Computed values

According to PBE0@PBE, ordered Ga0.5Al0.5N in P4/mmm (under biaxial strain of +0.8% in the (001) plane) has a calculated bandgap of 3.04 eV.
At the HSE06@PBE level, RbCl in P6_3/mmc shows a calculated bandgap of 5.77 eV. Measurements on RbCl (NaCl type, Fm-3m) find a band gap of 8.2 eV.